r2SCAN ΔSCF on r2SCAN+rVV10 geometries predicts that a C atom (bonded to 3 H and N; one of 2 alike) of intact adsorbed HNMe2 on dried amorphous SiO2, with strained, exposed Si and 1.4 free OH per nm² (coverage 0.69 per nm²) (remark: its lab check passed, but had no case like this; one small patch, and a learned potential made the glass; the surface is metastable, as it has a lower form) has a C 1s binding energy (referenced to the vacuum level of the adsorbate-free surface, calibrated to one measured line) of 292.54 eV.
HSE06 ΔSCF on r2SCAN+rVV10 geometries predicts that a C atom (bonded to 3 H and C) of intact adsorbed EtCOOH on HfO2(-111) (monoclinic, hydroxylated, 2.3 terminal OH nm⁻² + 2.3 bridging OH nm⁻²) (coverage 0.76 per nm²) (remark: its lab check passed, but had no case like this; at best metastable, as a reacted form is lower) has a C 1s binding energy (referenced to the vacuum level of the adsorbate-free surface, calibrated to one measured line) of 290.41 eV.